Simulation summary

Q: What does r2SCAN-D4//ωB97X-D3(BJ) give for the gas-phase dissociative ionization e⁻ + Hf(OiPr)4 → Hf(OiPr)3 + OiPr⁺ (rearranged) + 2 e⁻ (remark: not checked against measurements)?
A: The thermochemical threshold energy at 0 K is 10.64 eV.

Q: What does r2SCAN meta-GGA give for a Zn atom (bonded to 4 O; 3.79 Å from the defect) at an O vacancy (charge +2; the missing O was bonded to 1 In and 2 Ga; nearest metals Ga at 2.2 Å, In at 2.5 Å, Ga at 2.7 Å, Ga at 3.2 Å and In at 3.7 Å) in melt-quenched amorphous InGaZnO4 (quench rate 3 K/ps) (remark: not checked against measurements; a learned potential made the glass; includes a lasting rearrangement of the glass; without the cell's charged background, about 0.2 eV higher per unit of positive charge; with the core hole its sign may differ)?
A: The initial-state Zn 1s binding-energy shift (relative to its element's mean in the defect-free film) is -0.45 eV and the initial-state Zn 1s binding-energy shift (relative to the same atom without the defect) is -0.21 eV.

Q: What does PBEsol on r2SCAN geometries give for Pt on Al's site at the antiphase boundary on (112) in RuAl (Pm-3m) (with a shift of 1/2[11-1], after sliding sideways from the ideal structure) (remark: not checked against measurements; may be too low, as whole planes slid)?
A: The segregation energy (on the site nearest the fault plane, negative if bound) is -1.040 eV.

Q: What does r2SCAN+rVV10 give for one NO molecule in hydrogenated amorphous silicon carbonitride (SiCN:H) with 39% H (modelled as Si36N22C28H54) (at one cell's lowest site, centred 2.76 Å from the nearest atom of the undisturbed glass, closest contact N to H 2.49 Å, at rest) (remark: the glass is a bond-switching model; the search can miss sites where the gas takes an electron or reacts)?
A: The harmonic wavenumber of the guest with the glass held still (highest mode) is 1890 cm-1, the harmonic wavenumber of the guest with the glass held still (2nd highest mode) is 230 cm-1, the harmonic wavenumber of the guest with the glass held still (3rd highest mode) is 110 cm-1, the harmonic wavenumber of the guest with the glass held still (4th highest mode) is 80 cm-1, the harmonic wavenumber of the guest with the glass held still (5th highest mode) is 60 cm-1 and the harmonic wavenumber of the guest with the glass held still (6th highest mode) is 50 cm-1.

Q: What does rev-vdW-DF2 give for solid Ga(acac)3 (molecular crystal, space group P21/c, 4 formula units per primitive cell, hypothetical packing copied from the Al analogue)?
A: The mean Ga-O bond length is 1.981 Å, the shortest intermolecular O-H contact is 2.29 Å, the shortest intermolecular H-H contact is 2.15 Å, the shortest intermolecular C-H contact is 2.78 Å and the shortest intermolecular Ga-C contact is 4.32 Å.

Task: estimate the CCSD(T)//ωB97X-D3(BJ) result for gaseous AlMe2Cl (name: chlorodimethylaluminium (DMAC)) (remark: not checked against measurements).
Answer: adiabatic electron affinity 0.36 eV and anion vertical detachment energy 1.27 eV

Q: What does DFT (PBEsol) give for Sc-substituted wurtzite GaN (50% cation-site substitution) ((0001) epitaxial film, biaxial strain of +1%, alloy modelled by one Ga24Sc24N48 SQS, spatially uniform P reversal passing through hexagonal BN-like layers)?
A: The spontaneous polarization (half the charge switched along c) is 92.1 μC/cm².

Task: estimate the r2SCAN ΔSCF on r2SCAN+rVV10 geometries result for a surface Hf atom (bonded to 6 O, and to C of the adsorbate; 1.4 Å below the adsorbate-free surface's top heavy atom) beside intact adsorbed acetylacetone (enol) on bare monoclinic HfO2(-111) (coverage 0.76 per nm²) (remark: its lab check passed, but had no case like this; at best metastable, as a reacted form is lower; less sure for a transition metal in a compound).
Answer: core-level Hf 4f7/2 binding-energy shift (relative to the substrate's own line) 0.01 eV, initial-state part of the Hf 4f7/2 shift (relative to the substrate's own line) 0.03 eV and final-state (screening) part of the Hf 4f7/2 shift (relative to the substrate's own line) -0.02 eV